a substrate-free alpha-Al₂O₃ film (R3̄c corundum) with (011̄2) orientation and 8 layers of cations (Miller indices w.r.t. a = 4.8, b = 4.8, c = 13.0 Å, 2 by 2 supercell, clean, 1 V_O and 2 Mg_Al per 97 Å², dopants in the middle of the film) was studied in r2SCAN on r2SCAN+rVV10 geometries (remark: not checked against measurements), where its solution energy (taking up rock-salt MgO and giving off corundum) equals 1.611 eV per Mg and its absolute change in vacuum-level offset upon doping equals 0.28 eV.